We ran r²SCAN on Y(OH)Se (P21/m) and found that its EFG Vzz (Y) is 4.78 ×10²¹ V/m², its EFG asymmetry parameter η at the Y site is 0.21, its EFG Vzz (O) is 11.0 ×10²¹ V/m², its EFG asymmetry parameter η at the O site is 0.03, its size of the O NMR quadrupolar coupling CQ is 6.79 MHz and its highest NQR transition frequency for O is 2.04 MHz.
We ran r2SCAN+U on Ba4LaPu3O12 (C2/m) and found that its minimum Pu–O interatomic distance is 2.09 Å, its minimum La–O interatomic distance is 2.35 Å and its minimum Ba–O interatomic distance is 2.66 Å.
We ran r2SCAN+rVV10 on AgMnSnTe3 (P21/m) and found that its DOS at the Fermi level is 0.25 per eV per atom.
When La2BiO5 (C2) is calculated with r²SCAN, the incompressibility is 93 GPa.